Relaxed structures from a DFT study of these cases:
- a 2-atom In cluster on monolayer 1T-HfS2
- a single In adatom on monolayer 1T-HfS2
- a 3-atom In cluster on monolayer 1T-HfS2
- a 4-atom In cluster on monolayer 1T-HfS2
- a 5-atom In cluster on monolayer 1T-HfS2
- a 6-atom In cluster on monolayer 1T-HfS2

They can include metastable forms and reference structures, such as a clean host or a free molecule. Learned potentials proposed many of the starting structures, and made any amorphous part.

A slab (Hf16In5S32), relaxed in r2SCAN+rVV10:
53
Lattice="14.534 0 0 7.267 12.5868 0 0 0 21.4" pbc="T T F"
S 10.854 2.113 1.92
S 16.357 5.207 1.917
S 12.707 5.257 1.877
S 7.256 2.074 2.041
S 14.559 2.07 1.966
S 5.479 5.215 1.994
S 9.056 5.238 1.974
S 7.287 8.387 2.046
S 10.91 8.438 2.01
S 14.524 8.422 1.996
S 18.174 8.436 1.975
S 9.11 11.54 2.049
S 16.309 11.543 1.993
S 20.017 11.53 1.98
S 3.659 2.084 2.054
S 12.708 11.546 2.065
Hf 10.898 0.006 3.306
Hf 12.704 3.147 3.269
Hf 10.899 6.304 3.306
Hf 14.534 6.268 3.297
Hf 18.161 6.3 3.296
Hf 1.816 3.123 3.415
Hf 9.051 3.157 3.426
Hf 5.466 9.451 3.447
Hf 16.343 9.451 3.432
Hf 3.634 0.004 3.534
Hf 5.473 3.137 3.493
Hf 7.26 6.272 3.455
Hf 9.089 9.458 3.487
Hf 12.726 9.462 3.49
Hf 7.289 12.575 3.455
Hf 14.516 12.567 3.507
S 14.486 4.191 4.848
S 1.792 1.075 4.929
S 9.134 1.056 4.913
S 12.687 1.1 4.862
S 3.604 4.238 4.9
S 7.287 4.199 4.937
S 10.931 4.209 4.866
S 5.402 7.323 4.898
S 9.127 7.308 4.907
S 12.732 7.273 4.904
S 16.332 7.303 4.853
S 7.252 10.497 4.929
S 14.559 10.469 4.945
S 18.167 10.534 4.891
S 5.463 1.058 4.966
S 10.911 10.467 4.962
In 18.088 6.249 6.933
In 10.865 0.079 6.957
In 12.411 3.229 7.025
In 14.438 5.947 7.037
In 10.888 6.37 6.962

A slab (Hf16In5S32, net moment 0.1 μB), relaxed in r2SCAN+rVV10:
53
Lattice="14.534 0 0 7.267 12.5868 0 0 0 21.4" pbc="T T F"
S 16.37 5.252 1.925
S 14.528 8.378 1.883
S 18.209 8.39 1.949
S 3.67 2.093 1.992
S 7.272 2.143 2.023
S 10.875 2.115 2.03
S 14.501 2.071 1.983
S 5.477 5.223 2.033
S 12.698 5.234 1.998
S 7.268 8.37 2.04
S 10.863 8.366 1.97
S 9.088 11.523 2.04
S 19.968 11.522 2.042
S 12.704 11.569 1.967
S 16.355 11.583 1.955
S 9.062 5.234 2.055
Hf 16.346 3.145 3.316
Hf 14.551 6.3 3.335
Hf 12.704 9.428 3.274
Hf 16.358 9.448 3.262
Hf 10.89 0.032 3.445
Hf 7.26 0.051 3.399
Hf 12.703 3.137 3.446
Hf 3.661 6.298 3.382
Hf 3.641 0.018 3.453
Hf 5.456 3.136 3.496
Hf 9.079 3.151 3.523
Hf 7.264 6.285 3.52
Hf 10.876 6.275 3.451
Hf 5.478 9.412 3.459
Hf 9.072 9.421 3.468
Hf 7.262 12.573 3.461
S 16.355 7.38 4.834
S 14.547 10.474 4.834
S 5.459 1.024 4.921
S 9.067 1.015 4.921
S 1.819 1.093 4.882
S 12.716 1.052 4.907
S 3.58 4.213 4.902
S 10.926 4.202 4.93
S 14.567 4.222 4.86
S 5.414 7.337 4.922
S 9.108 7.341 4.941
S 12.76 7.362 4.873
S 7.27 10.483 4.921
S 10.956 10.462 4.9
S 18.113 10.472 4.895
S 7.254 4.187 4.962
In 12.767 9.384 6.796
In 16.329 9.936 6.891
In 16.328 3.394 7.056
In 15.299 6.504 7.207
In 14.633 8.937 9.191

A slab (Hf16In5S32), relaxed in r2SCAN+rVV10:
53
Lattice="14.534 0 0 7.267 12.5868 0 0 0 21.4" pbc="T T F"
S 12.708 5.199 1.924
S 10.894 8.363 1.852
S 14.579 8.407 1.903
S 3.666 2.136 2.01
S 14.534 2.1 2.016
S 5.444 5.222 2.044
S 9.055 5.216 2.009
S 16.402 5.218 1.971
S 7.214 8.365 1.962
S 18.158 8.38 2.04
S 9.071 11.581 1.965
S 12.73 11.599 1.954
S 7.269 2.126 2.066
S 10.871 2.087 2.053
S 16.339 11.54 2.068
S 19.971 11.535 2.062
Hf 9.078 9.42 3.241
Hf 12.724 9.446 3.225
Hf 10.921 6.283 3.348
Hf 14.552 6.282 3.274
Hf 3.63 0.05 3.396
Hf 1.837 3.134 3.44
Hf 12.693 3.138 3.429
Hf 7.256 6.28 3.449
Hf 16.361 9.429 3.45
Hf 7.255 0.046 3.471
Hf 14.535 0.023 3.462
Hf 5.456 3.157 3.535
Hf 9.084 3.168 3.521
Hf 3.647 6.269 3.48
Hf 19.968 9.418 3.471
Hf 18.164 12.584 3.508
S 9.125 7.377 4.844
S 12.75 7.373 4.79
S 10.913 10.454 4.814
S 1.832 1.038 4.9
S 5.422 1.019 4.93
S 12.731 1.064 4.92
S 3.602 4.199 4.949
S 14.528 4.238 4.874
S 10.948 4.266 4.921
S 5.459 7.336 4.93
S 16.287 7.305 4.895
S 7.338 10.443 4.883
S 14.456 10.448 4.89
S 18.154 10.459 4.931
S 9.069 1.049 4.95
S 7.272 4.225 4.962
In 9.108 9.349 6.811
In 12.674 9.741 6.843
In 15.025 5.806 7.069
In 11.847 6.351 7.179
In 11 8.709 9.155

A slab (Hf16In5S32), relaxed in PBEsol:
53
Lattice="14.3895 0 0 7.1948 12.4617 0 0 0 21.1873" pbc="T T F"
S 7.204 2.033 1.878
S 10.813 2.044 1.947
S 3.567 2.076 1.868
S 5.439 5.221 1.873
S 8.993 5.213 1.942
S 16.181 5.176 1.877
S 12.605 11.405 1.936
S 14.385 2.058 1.986
S 12.55 5.173 1.96
S 7.176 8.326 1.997
S 10.794 8.323 2.019
S 14.395 8.34 1.951
S 17.989 8.348 1.956
S 8.959 11.402 1.966
S 16.211 11.441 1.979
S 19.785 11.419 1.994
Hf 5.396 3.118 3.242
Hf 3.586 0.01 3.286
Hf 8.987 3.093 3.284
Hf 3.62 6.219 3.261
Hf 14.383 6.216 3.274
Hf 1.817 3.123 3.364
Hf 12.589 3.08 3.411
Hf 7.207 6.244 3.397
Hf 10.76 6.244 3.424
Hf 12.625 9.367 3.426
Hf 16.196 9.389 3.419
Hf 14.389 12.444 3.393
Hf 8.962 9.338 3.453
Hf 19.772 9.368 3.463
Hf 18.012 12.449 3.461
Hf 21.568 12.446 3.455
S 3.636 4.154 4.838
S 1.835 1.056 4.881
S 5.385 1.081 4.853
S 8.972 1.067 4.891
S 12.591 1.052 4.925
S 7.172 4.121 4.852
S 10.759 4.128 4.888
S 14.409 4.172 4.864
S 5.365 7.226 4.89
S 12.622 7.249 4.887
S 16.21 7.237 4.859
S 8.979 7.251 4.907
S 7.193 10.388 4.934
S 10.8 10.429 4.897
S 14.397 10.403 4.902
S 17.974 10.38 4.931
In 14.337 6.204 6.831
In 10.717 12.416 6.847
In 5.434 3.131 6.873
In 9.085 3.054 6.855
In 3.676 6.264 6.86

A slab (Hf16In5S32), relaxed in rev-vdW-DF2:
53
Lattice="14.5171 0 0 7.2586 12.5722 0 0 0 21.3752" pbc="T T F"
S 3.604 2.093 1.901
S 7.266 2.055 1.913
S 16.326 5.224 1.908
S 5.481 5.263 1.905
S 10.906 2.06 1.974
S 14.52 2.075 2.011
S 12.667 5.218 1.978
S 9.067 5.251 1.961
S 7.235 8.397 2.02
S 10.888 8.401 2.032
S 14.529 8.41 1.975
S 18.147 8.421 1.987
S 9.04 11.506 1.993
S 12.716 11.515 1.961
S 16.354 11.544 2.01
S 19.96 11.524 2.022
Hf 3.616 0.009 3.321
Hf 5.444 3.146 3.285
Hf 9.069 3.12 3.318
Hf 3.652 6.276 3.298
Hf 14.508 6.27 3.304
Hf 12.705 3.106 3.432
Hf 1.836 3.152 3.397
Hf 7.272 6.296 3.424
Hf 10.854 6.301 3.435
Hf 12.738 9.451 3.443
Hf 14.516 12.554 3.428
Hf 9.039 9.418 3.476
Hf 16.339 9.473 3.454
Hf 19.948 9.454 3.493
Hf 18.173 12.559 3.496
Hf 21.76 12.557 3.487
S 1.85 1.067 4.919
S 5.43 1.086 4.894
S 9.053 1.077 4.93
S 3.666 4.196 4.883
S 7.242 4.159 4.892
S 10.866 4.174 4.91
S 14.534 4.207 4.898
S 5.42 7.293 4.922
S 9.063 7.313 4.937
S 12.723 7.317 4.908
S 16.345 7.3 4.896
S 10.895 10.51 4.922
S 14.517 10.492 4.939
S 12.705 1.066 4.961
S 7.26 10.478 4.968
S 18.134 10.47 4.97
In 9.21 3.083 6.942
In 14.427 6.261 6.913
In 3.718 6.36 6.949
In 10.792 12.491 6.935
In 5.488 3.157 6.963

A slab (Hf16In5S32), relaxed in PBEsol:
53
Lattice="14.3895 0 0 7.1948 12.4617 0 0 0 21.1873" pbc="T T F"
S 14.386 8.308 1.833
S 14.361 2.029 1.931
S 3.628 2.067 1.936
S 12.564 5.178 1.933
S 16.218 5.202 1.865
S 10.758 8.287 1.946
S 18.022 8.306 1.922
S 12.581 11.444 1.925
S 16.194 11.459 1.919
S 7.2 2.122 1.967
S 10.764 2.082 1.973
S 5.42 5.175 1.987
S 8.971 5.187 2.003
S 7.196 8.289 2.003
S 8.999 11.406 2.014
S 19.764 11.402 2.01
Hf 16.19 9.355 3.242
Hf 16.181 3.125 3.269
Hf 14.406 6.239 3.267
Hf 12.587 9.335 3.258
Hf 3.615 0.027 3.409
Hf 10.781 0.04 3.419
Hf 7.189 0.063 3.359
Hf 5.398 3.105 3.448
Hf 12.582 3.105 3.39
Hf 3.623 6.233 3.352
Hf 10.775 6.207 3.413
Hf 5.423 9.319 3.438
Hf 8.979 9.326 3.447
Hf 21.572 12.451 3.434
Hf 8.994 3.125 3.479
Hf 7.194 6.22 3.486
S 14.415 4.184 4.818
S 16.183 7.286 4.831
S 14.398 10.389 4.819
S 5.405 1.023 4.892
S 8.972 1.019 4.893
S 1.805 1.09 4.87
S 12.587 1.053 4.885
S 7.181 4.142 4.928
S 3.547 4.165 4.873
S 10.823 4.155 4.894
S 5.359 7.256 4.901
S 9.021 7.26 4.915
S 12.645 7.268 4.857
S 7.196 10.379 4.908
S 10.845 10.366 4.891
S 17.933 10.364 4.888
In 12.604 9.364 6.715
In 16.176 9.533 6.747
In 1.83 3.168 6.882
In 14.767 6.197 6.95
In 14.406 8.604 9.072

A slab (Hf16In5S32), relaxed in rev-vdW-DF2:
53
Lattice="14.5171 0 0 7.2586 12.5722 0 0 0 21.3752" pbc="T T F"
S 14.48 2.07 1.948
S 16.349 5.259 1.904
S 14.513 8.373 1.882
S 18.178 8.382 1.944
S 16.334 11.561 1.949
S 3.67 2.092 1.959
S 7.27 2.138 2.012
S 10.86 2.114 2.011
S 5.474 5.219 2.021
S 9.051 5.229 2.047
S 12.685 5.232 1.983
S 7.255 8.353 2.017
S 10.861 8.357 1.961
S 9.078 11.511 2.002
S 12.701 11.546 1.952
S 19.937 11.505 2.011
Hf 16.327 3.146 3.289
Hf 14.535 6.295 3.339
Hf 12.691 9.417 3.297
Hf 16.335 9.438 3.285
Hf 3.64 0.019 3.425
Hf 7.253 0.049 3.405
Hf 10.879 0.035 3.439
Hf 12.692 3.135 3.435
Hf 3.655 6.291 3.384
Hf 9.059 9.412 3.449
Hf 21.766 12.558 3.431
Hf 5.449 3.129 3.488
Hf 9.073 3.15 3.528
Hf 7.257 6.279 3.526
Hf 10.868 6.269 3.453
Hf 5.472 9.403 3.452
S 5.444 1.022 4.928
S 9.058 1.016 4.936
S 12.708 1.049 4.91
S 1.814 1.086 4.872
S 3.575 4.198 4.9
S 10.918 4.195 4.943
S 14.555 4.205 4.86
S 5.404 7.329 4.934
S 12.742 7.346 4.898
S 16.339 7.36 4.869
S 7.262 10.476 4.919
S 10.919 10.463 4.895
S 14.525 10.469 4.869
S 18.106 10.465 4.899
S 7.241 4.178 4.974
S 9.098 7.34 4.95
In 12.661 9.431 6.868
In 16.357 9.857 6.941
In 1.853 3.171 7.036
In 15.105 6.348 7.184
In 14.584 8.859 9.296

A slab (Hf16In6S32), relaxed in r2SCAN+rVV10:
54
Lattice="14.534 0 0 7.267 12.5868 0 0 0 21.4" pbc="T T F"
S 9.131 5.225 1.823
S 5.414 5.228 1.882
S 7.284 8.467 1.883
S 7.261 2.043 1.967
S 10.963 2.055 1.985
S 12.782 5.215 1.996
S 16.303 5.203 2.024
S 10.942 8.445 1.972
S 18.132 8.427 1.969
S 20.017 11.592 2.016
S 3.585 2.088 2.066
S 14.563 2.084 2.067
S 14.523 8.396 2.086
S 12.719 11.544 2.093
S 16.343 11.544 2.071
S 9.09 11.605 2.051
Hf 7.286 6.293 3.154
Hf 9.103 3.124 3.286
Hf 10.915 6.295 3.283
Hf 18.118 6.287 3.32
Hf 19.968 9.463 3.345
Hf 5.444 3.117 3.361
Hf 9.081 9.474 3.374
Hf 14.518 0.003 3.541
Hf 12.725 3.119 3.462
Hf 16.308 3.131 3.544
Hf 14.515 6.288 3.501
Hf 12.705 9.45 3.516
Hf 16.344 9.444 3.503
Hf 10.897 12.585 3.546
Hf 14.532 12.581 3.521
Hf 18.177 12.572 3.488
S 7.304 4.258 4.732
S 9.058 7.297 4.745
S 10.844 4.223 4.83
S 5.522 7.29 4.761
S 5.465 1.121 4.932
S 9.105 1.135 4.917
S 3.695 4.254 4.888
S 12.639 7.284 4.924
S 16.404 7.308 4.908
S 7.247 10.409 4.907
S 10.852 10.458 4.936
S 18.207 10.451 4.919
S 1.809 1.049 4.995
S 12.685 1.059 4.965
S 14.498 4.199 4.964
S 14.533 10.487 4.963
In 4.413 5.925 7.223
In 5.931 8.71 7.185
In 9.747 2.937 7.298
In 11.276 5.741 7.332
In 7.078 4.387 7.44
In 8.542 7.041 7.393

A slab (Hf16In6S32), relaxed in r2SCAN+rVV10:
54
Lattice="14.534 0 0 7.267 12.5868 0 0 0 21.4" pbc="T T F"
S 5.423 5.206 1.907
S 9.123 5.204 1.901
S 7.27 8.432 1.899
S 10.928 8.422 1.949
S 7.275 2.09 2.018
S 14.544 2.105 2.037
S 12.765 5.204 1.987
S 16.329 5.208 1.985
S 14.539 8.403 2.04
S 18.145 8.416 1.951
S 9.091 11.59 2.025
S 12.725 11.558 2.049
S 19.997 11.594 2.028
S 3.61 2.097 2.05
S 10.937 2.097 2.056
S 16.364 11.565 2.056
Hf 7.266 6.274 3.218
Hf 10.922 6.282 3.305
Hf 18.149 6.285 3.315
Hf 5.437 3.119 3.411
Hf 9.094 3.119 3.415
Hf 14.534 6.274 3.415
Hf 9.097 9.458 3.356
Hf 19.962 9.462 3.352
Hf 3.63 0 3.512
Hf 10.905 0.001 3.519
Hf 14.537 0.028 3.499
Hf 12.742 3.13 3.499
Hf 16.328 3.134 3.495
Hf 12.708 9.465 3.463
Hf 16.347 9.467 3.457
Hf 14.532 12.582 3.507
S 7.262 4.25 4.826
S 5.489 7.299 4.758
S 9.038 7.29 4.754
S 5.443 1.079 4.925
S 9.074 1.078 4.933
S 14.527 4.234 4.95
S 3.659 4.253 4.915
S 10.87 4.253 4.909
S 12.678 7.296 4.888
S 16.373 7.304 4.883
S 7.261 10.432 4.888
S 10.854 10.449 4.907
S 18.188 10.446 4.909
S 14.525 10.465 4.942
S 1.809 1.048 4.961
S 12.716 1.046 4.957
In 17.218 5.714 7.186
In 11.735 5.769 7.172
In 7.193 5.258 7.383
In 5.279 7.568 7.469
In 9.115 7.587 7.465
In 7.182 9.883 7.631

A slab (Hf16In6S32, net moment 0.2 μB), relaxed in r2SCAN+rVV10:
54
Lattice="14.534 0 0 7.267 12.5868 0 0 0 21.4" pbc="T T F"
S 5.441 5.194 1.893
S 9.143 5.189 1.911
S 7.306 8.434 1.867
S 18.157 8.404 1.891
S 7.286 2.093 2.011
S 10.943 2.111 2.046
S 12.773 5.2 2.019
S 16.304 5.204 2.011
S 10.937 8.416 1.98
S 14.505 8.368 2.026
S 9.085 11.594 2.043
S 16.361 11.573 2.015
S 20.002 11.605 1.999
S 3.592 2.091 2.063
S 14.55 2.099 2.076
S 12.712 11.553 2.068
Hf 7.281 6.285 3.191
Hf 10.925 6.281 3.323
Hf 18.15 6.284 3.281
Hf 16.337 9.445 3.349
Hf 19.988 9.459 3.286
Hf 5.429 3.115 3.4
Hf 9.09 3.114 3.438
Hf 9.083 9.473 3.373
Hf 3.62 0.003 3.53
Hf 7.271 0.003 3.495
Hf 10.896 0.025 3.478
Hf 14.516 0.004 3.524
Hf 12.742 3.124 3.519
Hf 16.318 3.14 3.536
Hf 14.527 6.276 3.481
Hf 12.705 9.467 3.479
S 5.502 7.317 4.741
S 7.25 4.271 4.82
S 9.041 7.308 4.776
S 5.453 1.082 4.93
S 9.074 1.062 4.94
S 3.672 4.274 4.9
S 10.871 4.25 4.925
S 12.663 7.32 4.925
S 16.418 7.341 4.879
S 7.223 10.402 4.886
S 18.189 10.434 4.87
S 10.854 10.453 4.925
S 14.571 10.462 4.913
S 1.795 1.048 4.982
S 12.688 1.033 4.973
S 14.516 4.223 4.99
In 4.405 6.003 7.104
In 16.926 9.167 7.114
In 11.483 5.877 7.16
In 5.906 8.756 7.168
In 8.544 7.191 7.435
In 7.12 4.542 7.528

A slab (Hf16In6S32), relaxed in r2SCAN+rVV10:
54
Lattice="14.534 0 0 7.267 12.5868 0 0 0 21.4" pbc="T T F"
S 14.557 2.091 1.916
S 12.729 5.269 1.924
S 16.396 5.272 1.949
S 3.692 2.092 1.987
S 7.262 2.078 2.022
S 10.877 2.086 1.973
S 5.459 5.247 2.046
S 9.058 5.238 1.982
S 7.277 8.396 2.048
S 10.922 8.429 2.009
S 14.55 8.437 2.007
S 18.175 8.402 2.04
S 9.123 11.535 2.003
S 16.326 11.531 2.033
S 19.98 11.533 1.995
S 12.759 11.558 2.011
Hf 1.834 3.133 3.317
Hf 12.709 3.142 3.287
Hf 10.858 6.306 3.343
Hf 14.563 6.306 3.344
Hf 9.053 3.128 3.419
Hf 7.27 12.554 3.368
Hf 10.922 12.574 3.439
Hf 18.127 12.564 3.415
Hf 7.275 0 3.52
Hf 5.468 3.139 3.459
Hf 7.257 6.296 3.483
Hf 18.168 6.319 3.465
Hf 5.451 9.439 3.481
Hf 9.081 9.437 3.479
Hf 16.346 9.437 3.496
Hf 12.716 9.497 3.452
S 12.724 1.073 4.825
S 10.941 4.188 4.842
S 14.508 4.167 4.793
S 1.792 1.079 4.873
S 5.417 1.053 4.934
S 9.107 1.065 4.926
S 3.58 4.156 4.902
S 7.27 4.174 4.91
S 5.432 7.335 4.938
S 9.107 7.314 4.899
S 12.717 7.302 4.859
S 16.303 7.304 4.899
S 7.258 10.519 4.904
S 10.893 10.496 4.909
S 14.512 10.473 4.943
S 18.157 10.504 4.911
In 2.97 2.384 7.131
In 12.579 6.12 7.213
In 12.826 1.409 7.542
In 10.672 3.484 7.605
In 14.727 3.808 7.564
In 12.702 4.758 9.636

A slab (Hf16In6S32), relaxed in r2SCAN+rVV10:
54
Lattice="14.534 0 0 7.267 12.5868 0 0 0 21.4" pbc="T T F"
S 18.187 8.384 1.902
S 16.38 11.573 1.913
S 3.636 2.107 2.025
S 7.295 2.15 1.988
S 14.534 2.132 2.031
S 10.916 2.15 2.026
S 5.5 5.236 1.984
S 9.127 5.25 2.049
S 12.695 5.242 2.048
S 16.333 5.238 1.989
S 7.313 8.378 1.994
S 10.908 8.367 2.036
S 14.505 8.388 1.978
S 9.078 11.528 2.033
S 12.691 11.522 1.975
S 20.021 11.566 1.961
Hf 7.25 0.015 3.309
Hf 3.645 6.249 3.337
Hf 5.449 9.431 3.306
Hf 16.344 9.449 3.278
Hf 3.62 -0.001 3.448
Hf 10.917 0.032 3.377
Hf 14.528 0.054 3.432
Hf 14.495 6.271 3.43
Hf 12.691 9.436 3.448
Hf 1.824 3.149 3.477
Hf 5.453 3.143 3.458
Hf 12.707 3.149 3.516
Hf 9.077 3.162 3.497
Hf 7.297 6.267 3.458
Hf 10.894 6.281 3.538
Hf 9.112 9.407 3.455
S 16.378 7.378 4.81
S 14.576 10.492 4.841
S 18.149 10.467 4.803
S 1.803 1.04 4.912
S 5.474 1.012 4.874
S 9.06 0.985 4.884
S 12.685 1.007 4.911
S 3.633 4.235 4.891
S 7.239 4.189 4.935
S 14.54 4.216 4.926
S 9.048 7.344 4.95
S 5.412 7.359 4.86
S 12.741 7.355 4.929
S 7.219 10.471 4.878
S 10.899 10.482 4.912
S 10.879 4.175 4.97
In 5.988 9.773 7.118
In 14.861 12.324 7.103
In 17.432 10.444 7.524
In 4.673 6.788 7.572
In 16.298 7.589 7.552
In 19.326 9.23 9.584

A slab (Hf16In6S32, net moment 0.2 μB), relaxed in r2SCAN+rVV10:
54
Lattice="14.534 0 0 7.267 12.5868 0 0 0 21.4" pbc="T T F"
S 7.27 2.048 1.937
S 9.095 5.242 1.898
S 5.414 5.256 1.906
S 7.301 8.422 1.942
S 3.576 2.066 1.985
S 10.941 2.099 1.987
S 14.541 2.103 2.013
S 12.752 5.237 2.011
S 16.326 5.231 2.041
S 10.929 8.423 1.99
S 18.131 8.385 1.998
S 9.078 11.556 2.019
S 20 11.573 1.971
S 14.529 8.389 2.079
S 12.713 11.534 2.057
S 16.354 11.527 2.052
Hf 5.416 3.13 3.284
Hf 9.072 3.128 3.312
Hf 7.239 6.292 3.288
Hf 10.901 6.294 3.319
Hf 19.986 9.462 3.32
Hf 10.939 0.013 3.421
Hf 18.142 6.282 3.42
Hf 9.122 9.462 3.406
Hf 14.544 0.04 3.466
Hf 12.759 3.137 3.458
Hf 16.335 3.13 3.49
Hf 14.541 6.281 3.509
Hf 16.342 9.428 3.497
Hf 12.722 9.456 3.513
Hf 10.874 12.584 3.483
Hf 14.531 12.569 3.459
S 7.255 4.202 4.766
S 5.479 7.345 4.834
S 12.708 1.047 4.934
S 5.453 1.115 4.908
S 9.096 1.096 4.897
S 3.695 4.176 4.899
S 10.86 4.202 4.889
S 9.053 7.324 4.868
S 12.644 7.303 4.928
S 16.381 7.324 4.937
S 7.256 10.466 4.881
S 10.873 10.481 4.939
S 18.235 10.487 4.909
S 1.817 1.048 4.955
S 14.527 4.184 4.955
S 14.542 10.505 4.952
In 10.686 6.216 6.996
In 5.062 2.92 7.072
In 10.141 2.413 7.167
In 6.948 7.38 7.168
In 20.201 10.373 7.156
In 7.771 4.485 7.404

A slab (Hf16In6S32), relaxed in r2SCAN+rVV10:
54
Lattice="14.534 0 0 7.267 12.5868 0 0 0 21.4" pbc="T T F"
S 10.872 2.088 1.898
S 9.056 5.234 1.917
S 12.762 5.274 1.901
S 3.641 2.068 2.045
S 7.252 2.094 2.03
S 14.584 2.068 1.958
S 5.418 5.219 2.002
S 16.346 5.228 2.038
S 7.266 8.412 1.995
S 10.895 8.446 1.982
S 14.522 8.403 2.033
S 18.157 8.388 2.047
S 9.119 11.544 2.023
S 16.316 11.519 1.991
S 20.003 11.511 1.977
S 12.696 11.551 2.05
Hf 12.73 3.152 3.247
Hf 7.248 6.287 3.343
Hf 10.912 6.304 3.271
Hf 18.161 12.58 3.313
Hf 9.114 3.16 3.386
Hf 14.546 6.316 3.424
Hf 9.071 9.469 3.447
Hf 7.29 12.564 3.417
Hf 1.837 3.113 3.459
Hf 5.432 3.128 3.472
Hf 18.16 6.29 3.475
Hf 5.458 9.442 3.466
Hf 16.343 9.444 3.477
Hf 12.703 9.466 3.476
Hf 10.893 12.581 3.544
Hf 14.514 12.58 3.461
S 12.711 1.096 4.846
S 10.969 4.229 4.788
S 1.774 1.05 4.942
S 5.467 1.054 4.949
S 9.116 1.07 4.885
S 3.63 4.188 4.926
S 7.304 4.217 4.894
S 14.484 4.169 4.888
S 5.485 7.325 4.899
S 9.112 7.295 4.877
S 12.672 7.306 4.889
S 16.334 7.338 4.917
S 7.264 10.499 4.915
S 14.53 10.495 4.932
S 18.171 10.551 4.909
S 10.883 10.452 4.956
In 10.826 0.249 6.913
In 13.208 2.929 6.941
In 7.468 5.964 7.112
In 10.859 7.143 7.114
In 10.108 4.062 7.349
In 11.56 2.186 9.29

A slab (Hf16In6S32), relaxed in PBEsol:
54
Lattice="14.3895 0 0 7.1948 12.4617 0 0 0 21.1873" pbc="T T F"
S 3.547 2.047 1.942
S 7.202 2.03 1.902
S 10.825 2.084 1.949
S 5.365 5.203 1.878
S 8.992 5.181 1.873
S 7.224 8.344 1.891
S 10.816 8.334 1.94
S 19.804 11.458 1.928
S 14.405 2.079 1.967
S 12.625 5.187 1.956
S 16.179 5.173 1.996
S 14.381 8.3 2.027
S 17.955 8.297 1.956
S 12.579 11.427 1.994
S 16.187 11.405 1.988
S 8.984 11.454 1.967
Hf 5.363 3.098 3.249
Hf 8.98 3.09 3.296
Hf 10.796 6.231 3.274
Hf 7.162 6.257 3.26
Hf 19.787 9.368 3.298
Hf 14.405 0.031 3.436
Hf 12.641 3.106 3.404
Hf 17.969 6.233 3.399
Hf 9.029 9.383 3.359
Hf 14.383 12.428 3.415
Hf 18.013 12.458 3.369
Hf 1.787 3.092 3.459
Hf 14.417 6.21 3.458
Hf 16.174 9.328 3.454
Hf 12.591 9.379 3.459
Hf 10.765 12.458 3.453
S 7.185 4.174 4.78
S 5.427 7.279 4.837
S 8.968 7.268 4.843
S 1.791 1.032 4.933
S 12.569 1.042 4.912
S 5.4 1.092 4.888
S 8.994 1.067 4.874
S 3.652 4.133 4.886
S 14.381 4.139 4.924
S 10.768 4.16 4.879
S 12.533 7.238 4.9
S 16.211 7.249 4.914
S 7.192 10.36 4.863
S 10.766 10.377 4.909
S 14.392 10.394 4.92
S 18.044 10.389 4.882
In 5.352 3.077 6.817
In 10.782 6.261 6.836
In 10.531 2.049 6.949
In 7.099 7.185 7.041
In 19.952 10.038 7.042
In 8.174 4.286 7.352

A slab (Hf16In6S32), relaxed in rev-vdW-DF2:
54
Lattice="14.5171 0 0 7.2586 12.5722 0 0 0 21.3752" pbc="T T F"
S 7.266 2.066 1.934
S 5.424 5.247 1.91
S 9.078 5.233 1.9
S 7.296 8.4 1.936
S 19.979 11.555 1.946
S 3.578 2.069 1.974
S 10.918 2.116 1.974
S 14.523 2.105 1.991
S 12.734 5.236 1.989
S 16.316 5.223 2.02
S 10.918 8.407 1.968
S 14.514 8.378 2.046
S 18.115 8.371 1.978
S 9.069 11.539 1.993
S 12.696 11.523 2.025
S 16.331 11.515 2.019
Hf 5.409 3.127 3.303
Hf 9.054 3.136 3.344
Hf 7.232 6.282 3.324
Hf 10.876 6.281 3.328
Hf 5.452 9.441 3.317
Hf 10.924 0.018 3.389
Hf 14.53 0.034 3.447
Hf 12.739 3.145 3.444
Hf 18.128 6.278 3.419
Hf 9.116 9.438 3.399
Hf 14.511 12.554 3.441
Hf 16.314 3.127 3.482
Hf 14.529 6.271 3.489
Hf 12.706 9.446 3.492
Hf 16.318 9.412 3.48
Hf 10.861 12.565 3.469
S 7.24 4.195 4.823
S 12.69 1.04 4.932
S 5.442 1.095 4.915
S 9.084 1.072 4.9
S 3.677 4.174 4.916
S 10.863 4.201 4.916
S 5.463 7.347 4.861
S 9.053 7.324 4.897
S 12.646 7.303 4.93
S 16.358 7.319 4.94
S 7.252 10.457 4.883
S 10.865 10.468 4.941
S 14.523 10.492 4.947
S 18.203 10.486 4.903
S 1.81 1.041 4.956
S 14.509 4.181 4.96
In 10.851 6.307 7.017
In 5.026 2.881 7.106
In 20.105 10.469 7.146
In 10.247 2.276 7.171
In 6.99 7.396 7.208
In 7.849 4.43 7.486

A slab (Hf16In6S32), relaxed in PBEsol:
54
Lattice="14.3895 0 0 7.1948 12.4617 0 0 0 21.1873" pbc="T T F"
S 10.777 2.081 1.836
S 14.433 2.055 1.932
S 8.976 5.187 1.854
S 12.632 5.215 1.875
S 10.787 8.357 1.942
S 16.149 11.398 1.933
S 19.81 11.4 1.933
S 3.598 2.06 2
S 7.17 2.072 1.959
S 5.357 5.176 1.955
S 16.18 5.177 2.007
S 7.197 8.33 1.952
S 14.373 8.31 1.99
S 17.98 8.305 2.015
S 9.033 11.425 1.976
S 12.568 11.43 1.996
Hf 10.776 0 3.248
Hf 12.605 3.12 3.233
Hf 10.802 6.242 3.24
Hf 9.007 3.123 3.306
Hf 7.186 6.215 3.301
Hf 1.826 3.087 3.445
Hf 5.384 3.108 3.434
Hf 14.402 6.25 3.412
Hf 17.975 6.222 3.449
Hf 5.417 9.346 3.425
Hf 16.163 9.341 3.438
Hf 8.988 9.372 3.422
Hf 12.578 9.376 3.446
Hf 7.234 12.432 3.381
Hf 14.367 12.456 3.411
Hf 3.603 0.004 3.501
S 9.024 1.067 4.846
S 12.581 1.062 4.818
S 10.821 4.179 4.796
S 1.766 1.031 4.915
S 5.417 1.044 4.918
S 3.6 4.143 4.915
S 14.332 4.126 4.889
S 7.242 4.169 4.864
S 9.02 7.224 4.865
S 12.542 7.239 4.871
S 5.441 7.25 4.886
S 16.171 7.269 4.905
S 7.195 10.393 4.893
S 10.777 10.365 4.924
S 14.382 10.399 4.905
S 17.986 10.451 4.884
In 10.772 0.035 6.747
In 12.815 3.002 6.809
In 10.815 6.431 6.924
In 7.23 6.187 6.952
In 9.361 3.595 7.098
In 11.16 1.944 9.103
